- CrFe3Ni12 (P4/mmm, #123): r2SCAN + spin-orbit coupling magnetocrystalline anisotropy energy per unit volume 0.098 MJ/m³, E_MCA 0.0067 meV per magnetic atom, magnetocrystalline anisotropy field μ₀H_A 0.18 T, hardness parameter κ 0.26, theoretical maximum energy product 170 kJ/m³
- CaNi2Pt (R-3m, #166): DFT (r2SCAN) EFG asymmetry parameter η at the Ni site 0.15
- α-sodium ferrite: r2SCAN + spin-orbit coupling Fe orbital moment for magnetization along the c axis 0.016 Bohr magnetons, O orbital moment for magnetization along the c axis 0.002 Bohr magnetons, iron orbital moment m_orb for S ∥ a 0.016 Bohr magnetons, oxygen orbital moment m_orb for S ∥ a 0.002 Bohr magnetons
- Hf2NiPtCu2Al2 (P-4m2, #115): DFT (r2SCAN) V_zz at the Pt nucleus -1.11 ×10²¹ V/m², EFG asymmetry parameter η at the Pt site 0.00
- HfFeGe (P4/nmm, #129): DFT (r2SCAN) spin wave stiffness D 358 meV Å², exchange constant A 7.7 pJ/m
- La5B4N9 (Pbcm, #57), n-type conduction: hybrid DFT (HSE06) 600 K Seebeck coefficient when doped to 1e+18 carriers per cubic centimeter -648 μV K⁻¹, 600 K Seebeck coefficient when doped to 1e+19 carriers per cubic centimeter -450 μV K⁻¹, 600 K Seebeck coefficient when doped to 1e+20 carriers per cubic centimeter -257 μV K⁻¹, 600 K Seebeck coefficient when doped to 1e+21 carriers per cubic centimeter -87 μV K⁻¹
- CsHgI (P-3m1): r2SCAN+rVV10 V_zz at the Hg nucleus -2.02 ×10²¹ V/m², EFG asymmetry parameter η at the Hg site 0.00
- YPdPt2Ge2 (P-3m1, #164): DFT (r2SCAN) V_zz at the Pt nucleus 6.60 ×10²¹ V/m², EFG asymmetry parameter η at the Pt site 0.00
- Bi4GeTe6S (P-3m1), electrons: r2SCAN + spin-orbit coupling (remark: The undoped crystal's own electrons and holes change the coefficient by 10 μV/K or more up to 10¹⁹ per cm³ at 300 K, up to 10¹⁹ at 600 K and up to 10²⁰ at 900 K, and the second set's often at heavier doping and lower temperature too. Those values hang on the gap, and on giving electrons and holes the same relaxation time. r2SCAN can close a real gap. HSE06 gives these bands a gap of 0.06 eV) 600 K Seebeck coefficient when doped to 1e+18 carriers per cubic centimeter -18 μV K⁻¹
- F-43m InAs(100) on I-42d ZnSnSb2(100), fit 3: r2SCAN+rVV10 with dielectric-dependent hybrid r2SCAN band edges (remark: not checked against measurements) E_v(InAs) - E_v(ZnSnSb2) -0.57 eV, E_c(InAs) - E_c(ZnSnSb2) -0.61 eV
- CaSc2TiO6 (R3, #146), Ti-site Nb, growth conditions giving the lowest defect formation energy: r2SCAN with HSE06 band edges (remark: further charges may be stable) formation energy (charge +1, Fermi level at VBM) -3.80 eV, formation energy (charge 0, Fermi level at VBM) 0.61 eV, formation energy (charge -1, Fermi level at VBM) 6.64 eV
- LiLu2IrO6 (P21/c): DFT (r2SCAN) EFG asymmetry parameter η at the Li site 0.11
- Ag2TeSe2S (Cc, #9): HSE06 + spin-orbit coupling Seebeck coefficient S of the undoped material at 600 K -31 μV K⁻¹
- Ca4AuSn8 (Pmm2, #25): DFT (r2SCAN) V_zz at the Au nucleus -3.34 ×10²¹ V/m², EFG asymmetry parameter η at the Au site 0.26, unsigned quadrupole coupling constant (QCC) of Au 44.2 MHz, highest pure quadrupole resonance frequency of gold 22.3 MHz
- Pd5PtBi2 (Pbam, #55): DFT (r2SCAN) V_zz at the Pt nucleus -17.7 ×10²¹ V/m², EFG asymmetry parameter η at the Pt site 0.03, EFG asymmetry parameter η at the Bi site 0.21
- ordered Mg0.5Hg0.5S (Pmc2_1, #26): DFT (r2SCAN) polaron-renormalized hole effective mass 1.7 m0
- Rh14IrCu (Amm2, #38): DFT (r2SCAN) V_zz at the Ir nucleus -1.77 ×10²¹ V/m², EFG asymmetry parameter η at the Ir site 0.37, unsigned quadrupole coupling constant (QCC) of Ir 34.9 MHz, highest pure quadrupole resonance frequency of iridium 17.8 MHz
- Li2Sb (P-62c, #190): HSE06 + spin-orbit coupling Seebeck coefficient S of the undoped material at 300 K 2 μV K⁻¹
- Ta10W (C2/m, #12): DFT (r2SCAN) CIE 1976 a,b chroma 5
- MnFe4IrSi2 (P-4m2, #115): r2SCAN + spin-orbit coupling magnetocrystalline anisotropy energy per unit volume 2.97 MJ/m³, E_MCA 0.35 meV per magnetic atom, magnetocrystalline anisotropy field μ₀H_A 5.0 T, hardness parameter κ 1.29, theoretical maximum energy product 446 kJ/m³
- Rb2AuI (R-3m, #166): r2SCAN+rVV10 V_zz at the Au nucleus -1.32 ×10²¹ V/m², EFG asymmetry parameter η at the Au site 0.00, unsigned quadrupole coupling constant (QCC) of Au 17.4 MHz, highest pure quadrupole resonance frequency of gold 8.70 MHz
- wurtsalt ZnZrN2, Zr-site Co: r2SCAN with HSE06 band edges (3+/2+) CTL above the VBM 0.29 eV
- FeOsO4 (I4_1md, #109): r2SCAN+U rms displacement of Fe along c at 298 K 0.058 Å, r.m.s. amplitude of thermal vibration of Fe transverse to the c-axis at T = 298 K 0.069 Å, rms displacement of Os along c at 298 K 0.046 Å, r.m.s. amplitude of thermal vibration of Os transverse to the c-axis at T = 298 K 0.050 Å, rms displacement of O along c at 298 K 0.064 Å, r.m.s. amplitude of thermal vibration of O transverse to the c-axis at T = 298 K 0.073 Å
- CoPtGe (P2_1/m, #11): DFT (r2SCAN) T_C 265 K